According to r²SCAN, diplatinum silicide (No. 139) ([001] tensile deformation with full transverse and shear relaxation) has a true tensile stress σ at ε = 15% of 21.4 GPa.

According to HSE06-D3(BJ)//r2SCAN+rVV10, the reaction Mn(en)* + 2 Cl* → Mn vacancy + MnCl2(en)(g) (en = ethylenediamine) at a top Mn atom (originally bonded to 5 Cl) on MnCl2(10-14) slab (1.58 nm² surface cell) (remark: not checked against measurements) has a desorption energy (E_des) of the etch product of 2.85 eV.

At the HSE06 on r2SCAN geometries level, Ti on In's site at the In core of the 30° Shockley partial in InP (F-43m) (Burgers vector 1/6⟨112⟩, line along ⟨110⟩, glide plane (111), core structure: glide set, with its core atoms paired along the line, one defect per 16.7 Å of line) (remark: the same calculation in r2SCAN missed its lab check in Si) shows a segregation energy to the dislocation with E_F at VBM + 0.83 eV, sign chosen so that positive means attraction of 0.26 eV and a segregation energy to the dislocation with E_F at VBM + 1.33 eV, sign chosen so that positive means attraction of 0.23 eV.

According to HSE06, Mn on Al's site in wurtzite AlN (P63mc) (charge +2, spin 1, about C3v symmetry, nucleus: Al with 4 N at 1.86 to 1.98 Å, 3.15 Å from the atom with the most spin, mean of 6 alike) (remark: the isotropic part lacks core polarization) has a smallest-magnitude principal component of A(²⁷Al) of 6.48 MHz, an intermediate-magnitude principal value of the ²⁷Al hyperfine tensor of 6.73 MHz and a largest-magnitude principal component of A(²⁷Al) of 9.57 MHz.

At the PBE0-D3(BJ)/SMD//B3LYP-D4 level, the H3PO4-induced splitting of the Si–N bond in a water-solvated silicon nitride cluster (SiF3-NHSiH3) (+1 explicit H2O, [etchant] = 1 M, associative route) (remark: this method missed its lab check) shows a reactant-complex free energy at 25 °C, referenced to the free reactants of 19.3 kJ mol⁻¹, a ΔG_TS1 relative to the sum of the isolated reactants (Si–O bond making, T = 25 °C) of 30.1 kJ mol⁻¹, a Gibbs free energy at 25 °C of adduct intermediate Int1 referenced to the infinitely separated reactants of 9.0 kJ mol⁻¹, a TS2 free energy referenced to the free reactants (H-transfer step, T = 25 °C) of 18.1 kJ mol⁻¹, a Gibbs free energy of the second intermediate (adduct) relative to the separated reactants at 25 °C of -11.3 kJ mol⁻¹ and a ΔG(TS3, Si–O formation) vs. separated reactants at 25 °C of 5.1 kJ mol⁻¹.

According to HSE06 on r2SCAN geometries, an In atom (bonded to 6 O; 2.46 Å from the defect) at interstitial H (charge +1; as a hydroxyl; nearest metals Zn at 2.4 Å, In at 2.5 Å, Zn at 2.5 Å, In at 2.6 Å and Zn at 3.0 Å) in amorphous In-Zn-O with In:Zn = 1:3 (remark: such values missed their lab check, which had only other elements; a learned potential made the glass) has a QCC C_Q for In-115 of 236 MHz.

According to r²SCAN, C on Si's site next to interstitial Na in diamond cubic Si (Fd-3m) (net spin 0 μB at charge +1 and 1 μB at charge 0) (remark: one charge is never the lowest (negative U); the pair isn't bound at some charges; this method missed its lab check) has a (0/+) defect level above the top of the valence band of 0.71 eV and a (0/+) defect level below the bottom of the conduction band of 0.06 eV.

According to HSE06 on r2SCAN geometries, an O atom (bonded to 1 In, 1 Ga and 1 Zn; 1.51 Å from the defect) at interstitial H (charge +1; as a hydroxyl; nearest metals Ga at 2.4 Å, Ga at 2.5 Å, Zn at 2.6 Å, Zn at 2.7 Å and Ga at 2.9 Å) in amorphous In-Ga-Zn oxide (In:Ga:Zn = 1:3:6) (remark: such values missed their lab check; a learned potential made the glass) has a ¹⁷O C_Q of 3.98 MHz.